Simulation summary

We ran LAK on r2SCAN geometries on a Ga atom (bonded to 4 O; 3.19 Å from the defect) at an O vacancy (charge +2; the missing O was bonded to 2 In and 1 Ga; nearest metals In at 2.4 Å, Ga at 2.5 Å, In at 2.6 Å, Ga at 3.2 Å and In at 3.4 Å) in low-density non-crystalline InGaZnO₄ (mass density 5.24 g/cm³) (remark: such values missed their lab check; a learned potential made the glass) and found that its nuclear quadrupole coupling constant C_Q of ⁷¹Ga is -22.3 MHz. When a vacancy of Ga in β-Ga2O3 (C2/m) (charge -2, spin 1/2, on the Ga site with 4 O at a mean 1.84 Å, about Cs symmetry, nucleus: Ga with 6 O at 1.87 to 2.21 Å, part of the defect, 6.55 Å from the atom with the most spin) is calculated with PBEsol on HSE06 geometries (remark: the state is in doubt; the isotropic part lacks core polarization), the isotropic hf interaction constant a of ⁶⁹Ga is -4.95 MHz and the anisotropic part (A∥ − a_iso)/2 of the ⁶⁹Ga hyperfine interaction is 0.13 MHz. When a C atom (in C5H3F6O2; bonded to H and 2 C) of reacted hexafluoroacetylacetone (enol) (turned into C5H3F6O2 (with H from the slab, on Si)) on hydrogen-terminated silicon (111) with one hydrogen atom on each outermost silicon atom (coverage 0.87 per nm²) is calculated with HSE06 ΔSCF on r2SCAN+rVV10 geometries (remark: its lab check passed, but had no case like this; other products may be lower), the C 1s binding energy (referenced to the vacuum level of the adsorbate-free surface, calibrated to one measured line) is 289.49 eV. We ran PBEsol ΔSCF on r2SCAN+rVV10 geometries on a C atom (in C13H17HfO; bonded to 3 H and C; one of 2 alike) of the adsorbed product of the step O-H* + Hf(MeCp)2Me(OMe) → O-Hf(MeCp)2(OMe)* + CH4 on α-cristobalite SiO₂ (101) with silanol number α_OH = 4.9 nm⁻² (single silanols) (coverage 0.61 per nm²) (remark: its lab check passed, but had no case like this; the product may have lower forms) and found that its C 1s binding energy (referenced to the vacuum level of the adsorbate-free surface, calibrated to one measured line) is 290.21 eV.